First-principles data

compound	symmetry	case	method	remark	result
third transition state in the aqueous cleavage of the Si-Si bond of Si(OH)3-SiH3 (a cluster model of silicon) by NH3	-	3 further explicit waters, etchant at 1 mol/L, associative path; at this point: H transfer	ωB97M-V/SMD//B3LYP-D4	-	intrinsic atomic orbital (IAO) charge on the Si center 1.91 e; leaving Si atom charge (IAO) -0.06 e
low-density non-crystalline InGaZnO$_4$ (mass density 4.75 g/cm³)	-	O atom (bonded to 1 In, 1 Ga and 1 Zn; 2.54 Å from the defect) at interstitial H (charge -1; as a hydroxyl; nearest metals Zn at 2.3 Å, Ga at 2.3 Å, In at 2.6 Å, In at 2.8 Å and In at 2.8 Å)	LAK on r²SCAN geometries	such values missed their lab check; a learned potential made the glass; it may ionize in a larger cell; metals trap two of the electrons, and in HSE06 such forms are almost never as stable as charge +1; includes a lasting rearrangement of the glass	nuclear quadrupole coupling constant C_Q of ¹⁷O 4.60 MHz
otherwise H-terminated Si(001)-2×1	-	band of the C-Si stretch of SiH2 bonded to C and Cl (mixed with the skeletal bend at C bonded to four Si; one mode per cell) at the reacting site after the step SiH2Cl2(g) → SiH2Cl* + Cl* (at the two atoms of one dimer (bare Si and bare C)), simulation cell of 2.4 nm²	rev-vdW-DF2	the product may have lower forms	average length of the stretching bonds 1.897 Å
amorphous Ta2O5 with 4.7 OH per nm²	-	reaction Ru(tmm)(CO)3 → Ru(tmm)(CO)2* + CO (Ru(tmm)(CO)3 = tricarbonyl(trimethylenemethane)ruthenium) at a full inhibitor layer of (dimethylamino)trimethylsilane (bound by SiMe3(NMe2) + H* → SiC3H9* + C2H7N; 3.9 per nm²), 1.27 nm² cell, gas at 10 Pa	transition-state theory on HSE06-D3(BJ)//r²SCAN+rVV10	not checked against measurements; from a constrained structure, not a true saddle; one patch of a glass that a learned potential made; the slab has a lower form; with estimated vibrations	Arrhenius activation energy referenced to the adsorbed state at 250 °C 6.15 eV; log10 of the rate constant from the adsorbed state in s⁻¹ at 250 °C -46.4; log10 of the probability of reaction per gas-surface collision at 250 °C -59.6
hydrolysis of the Si–N bond in the SiCN cluster model Si(OH)$_3$-NHCH$_3$ by H2O in aqueous solution	-	in neat water with 3 additional explicit waters, associative route	PBE0-D3(BJ)/SMD//B3LYP-D4	this method missed its lab check	Gibbs energy change ΔG for forming the prereaction complex from the separated reactants at 25 °C 2.1 kJ/mol; relative free energy ΔG of the adduct IM1 at 25 °C (separated reactants taken as zero) 46.6 kJ/mol; G$_{rel}$ of intermediate 2 (adduct, 25 °C, reference: reactants at infinite separation) -9.9 kJ/mol; free energy of the third transition state (Si-N bond breaking) with respect to the isolated reactants at 25 °C 2.8 kJ/mol; ΔG(separated reactants → product complex) at 25 °C -40.9 kJ/mol
the reaction AlF* → Al* + F* on Al/Ni-terminated NiAl(110)	-	-	RPBE//rev-vdW-DF2	-	forward barrier E$_a$,fwd, referenced to the adsorbed reactant 1.47 eV; apparent activation barrier, referenced to the gas-phase reactant -0.45 eV
amorphous oxide with a metal composition of In:Ga:Zn = 2:3:1	-	O atom (neighbours Ga at 1.85 Å (which has 4 O), Zn at 1.92 Å (4 O), In at 2.08 Å (4 O); 3.16 Å from the defect) at an O vacancy holding one H (charge 0; as H on metal; the missing O was bonded to 1 In and 2 Ga; nearest metals Ga at 1.9 Å, In at 1.9 Å, Ga at 2.1 Å, Ga at 3.1 Å and Ga at 3.6 Å)	HSE06 on r²SCAN geometries	not checked against measurements; a learned potential made the glass; this form is never the stable one in HSE06	¹⁷O a$_{iso}$ -59.5 MHz; principal ¹⁷O HFCC (smallest in magnitude) -50.6 MHz; principal ¹⁷O hyperfine coupling constant of intermediate magnitude -50.9 MHz; principal ¹⁷O HFCC (largest in magnitude) -76.9 MHz
niobium metal	Im-3m	point defect I$_{\mathrm{Nb}}$	r²SCAN + defect scattering theory	-	dilute-limit defect resistivity per at.% 5.97 μΩ cm per at.%
an isolated pair of neutral Sb and Au atoms	-	lowest electronic state found, classical scattering by the repulsive part of the potential, Au striking Sb at rest, by laboratory energy	scalar-relativistic r²SCAN	not checked against measurements	S$_n$(E = 262 eV) 712 eV Å²; S$_n$(E = 785 eV) 1430 eV Å²; S$_n$(E = 2618 eV) 2750 eV Å²; S$_n$(E = 7853 eV) 4640 eV Å²
gas-phase reaction SbH2(NEt2) → SbH2(NHEt) + C2H4	-	-	transition-state theory on PBE0-D3(BJ)	not checked against measurements	log10[k∞(200 °C)/s⁻¹] -14.1; log10[k∞(300 °C)/s⁻¹] -9.3; log10[k∞(400 °C)/s⁻¹] -5.9
hexagonal La2O3	P-3m1	Fe on La's site, in its lowest form at each charge	r2SCAN meta-GGA	not checked against measurements	relaxation volume for q = +1, E$_F$ at the VBM -3.0 Å³; charge-state +1 relaxation volume, Fermi level pinned to the conduction band edge -2.7 Å³
polar o-ZrO$_2$ with 6.25% of the cations replaced by Al and 1.56% of the O sites left vacant as compensation	-	zero stress, single Zr$_{30}$Al$_2$O$_{63}$ SQS cell, homogeneous polarization switching with polar and spacer layers interchanged	r²SCAN+rVV10	not checked against measurements	activation barrier for ferroelectric switching 26.4 meV per formula unit; energy of the switched state referenced to the as-built state, dopants staying on the same sites 23.5 meV per formula unit; spontaneous polarization P$_s$ (half the switched charge along c) 38.9 μC/cm²
monoclinic HfO2	P21/c	Ti on Hf's site next to a vacancy of O, charge 0, spin 1, on the O site with 3 Hf at a mean 2.08 Å, about C1 symmetry, nucleus: Hf with 6 O at 2.03 to 2.16 Å, 4.08 Å from the atom with the most spin	HSE06 hybrid DFT	hardly checked against measurements for such a metal; the isotropic part lacks core polarization	¹⁷⁷Hf HFC principal value A$_{ii}$ (lowest in magnitude) 35.5 MHz; intermediate-magnitude principal value of the ¹⁷⁷Hf hyperfine tensor 37.1 MHz; largest-magnitude principal value of the ¹⁷⁷Hf hyperfine tensor 46.8 MHz
aluminum	Fm-3m	free-standing 1.83 nm thick (110) film, 13 monolayers, 300 K, transport along [1-10]	PBEsol on rescaled r²SCAN geometries	not checked against measurements	ballistic conductance per unit width for a Fermi level shift of -0.2 eV 29.9 G₀/nm; ballistic conductance per unit width for a Fermi level shift of -0.1 eV 30.4 G₀/nm; ballistic conductance per unit width for a Fermi level shift of +0.1 eV 34.2 G₀/nm; ballistic conductance per unit width for a Fermi level shift of +0.2 eV 34.0 G₀/nm
Rh	Fm-3m	free-standing 1.35 nm thick (110) film, 10 atomic layers, 300 K, current along [001]	r2SCAN meta-GGA	not checked against measurements; magnetic here, unlike the bulk, perhaps spuriously; functionals differ widely on its moments	G$_{ball}$/W 20.3 G₀/nm; Sharvin conductance per unit cross section G$_{Sh}$/A 1.17 ×10¹⁵ S/m²; ballistic conductance per unit area relative to bulk 0.492; conductivity relative to bulk at the same constant relaxation time 0.270; proportion of the ballistic conductance G$_{bal}$ in the spin channel with the higher transmission 50 %
WC	P-6m2	dissolved Ru, rich limits set by the pure elements or spontaneous vacancies, ignoring other compounds	RPBE on r²SCAN geometries	the same calculation in r2SCAN missed its lab check; this route is in doubt	equilibrium activation energy for diffusion by the C vacancy mechanism, relative to its most stable site (W-rich limit) 10.24 eV; equilibrium activation energy Q for diffusion via C vacancies in the C-rich limit, measured from its lowest-energy site 11.45 eV